With optB86b-vdW, we obtain for palladium(II) selenide (PdSe) [P42/m] a density of states N(E) averaged over approximately EF ± 0.4 eV of 0.214 states/eV per atom.